DFT results

gallium and phosphorus co-doped tetragonal-phase Hf0.5Zr0.5O2 (P42/nmc), at 6.25% and 6.25% of cation sites, respectively, stress-free, one quasi-random Hf14Zr14Ga2P2O64 cell by GGA-PBEsol (remark: not checked against measurements; the tetragonal cell is distorted, and is tetragonal only on average) -> mean optical permittivity 5.12
monoclinic (P21/c) Hf0.5Zr0.5O2 with Ba on 3.12% of the cation sites and W on 3.12% of the cation sites, stress-free, one quasi-random Hf15Zr15BaWO64 cell by HSE (remark: not checked against measurements) -> mean optical permittivity 4.44
monoclinic (P21/c) Hf0.5Zr0.5O2 with Ba on 6.25% of the cation sites and Nb on 12.5% of the cation sites, stress-free, one quasi-random Hf13Zr13Nb4Ba2O64 cell by GGA-PBEsol (remark: not checked against measurements) -> mean optical permittivity 5.34
polar orthorhombic (Pca21) ZrO2 with Ho on 18.8% of the cation sites and compensating vacancies on 4.69% of the O sites, stress-free, one quasi-random Zr26Ho6O61 cell by GGA-PBEsol (remark: not checked against measurements; the polar phase is strongly distorted; a more distorted form of the stress-free polar phase is lower) -> mean optical permittivity 5.24
monoclinic Hf0.5Zr0.5O2, space group P21/c, with Ga on 9.38% and P on 9.38% of cation sites, stress-free, one quasi-random Hf13Zr13Ga3P3O64 cell by LDA (remark: not checked against measurements) -> mean optical permittivity 4.83
tetragonal (P42/nmc) ZrO2 with Al on 3.12% of the cation sites and H on 1.56% of the anion sites, stress-free, one quasi-random Zr31AlO63H cell by LDA (remark: not checked against measurements) -> mean optical permittivity 5.57
polar orthorhombic (Pca21) HfO2 with Sc on 9.38% of the cation sites and V on 9.38% of the cation sites, stress-free, one quasi-random Hf26Sc3V3O64 cell by GGA-PBEsol (remark: not checked against measurements) -> mean optical permittivity 5.55
Hf0.5Zr0.5O2:(Ge,Ce) in the polar Pca2₁ phase, on 3.12% and 3.12% of cation sites respectively, stress-free, one quasi-random Hf15Zr15GeCeO64 cell by r²SCAN (remark: not checked against measurements) -> mean optical permittivity 4.92
tetragonal (P42/nmc) HfO2 with Lu on 6.25% of the cation sites and compensating vacancies on 1.56% of the O sites, clamped to the polar phase's (111) plane at 0% biaxial strain, in its own lowest orientation, one quasi-random Hf30Lu2O63 cell by LDA (remark: not checked against measurements) -> mean optical permittivity 5.14
monoclinic HfO2, space group P21/c, with Mg on 3.12% and W on 3.12% of cation sites, stress-free, one quasi-random Hf30MgWO64 cell by GGA-PBEsol (remark: not checked against measurements) -> mean optical permittivity 5.01
tetragonal (P42/nmc) ZrO2 with V on 6.25% of the cation sites and N on 3.12% of the anion sites, stress-free, one quasi-random Zr30V2O62N2 cell by LDA (remark: not checked against measurements) -> mean optical permittivity 5.82
monoclinic (P21/c) HfO2 with Sr on 3.12% of the cation sites and Nb on 6.25% of the cation sites, stress-free, one quasi-random Hf29Nb2SrO64 cell by r²SCAN (remark: not checked against measurements) -> mean optical permittivity 4.64
tetragonal (P42/nmc) Hf0.5Zr0.5O2 with La on 6.25% of the cation sites and W on 3.12% of the cation sites, stress-free, one quasi-random Zr15Hf14La2WO64 cell by r²SCAN+rVV10 (remark: not checked against measurements) -> mean optical permittivity 4.95
Al/Cl co-substituted polar orthorhombic Hf0.5Zr0.5O2, Al at 6.25% of the cation sublattice and Cl at 3.12% of the anion sublattice, stress-free, one quasi-random Hf15Zr15Al2O62Cl2 cell by GGA-PBEsol (remark: not checked against measurements) -> mean optical permittivity 5.23
polar orthorhombic (Pca21) HfO2 with Mg on 6.25% of the cation sites and Nb on 12.5% of the cation sites, stress-free, one quasi-random Hf26Nb4Mg2O64 cell by HSE (remark: not checked against measurements) -> mean optical permittivity 4.53
monoclinic P21/c HfO2 with 18.8% cation-site Pr doping and 4.69% of O sites vacant for charge compensation, stress-free, one quasi-random Hf26Pr6O61 cell by r²SCAN+rVV10 (remark: not checked against measurements) -> mean optical permittivity 4.47